r²SCAN predicts that TiFeRhGe (No. 216) has a reflectance at 450 nm of 54 %, a reflectance at 550 nm of 45 %, a reflectance at 633 nm of 48 % and a reflectance at 650 nm of 49 %. r²SCAN predicts that Ta5Nb4Rh (P4/mmm) has an average atomic basin volume of tantalum from Bader analysis of 17.8 Å3, an average atomic basin volume of niobium from Bader analysis of 16.9 Å3 and an average atomic basin volume of rhodium from Bader analysis of 19.4 Å3.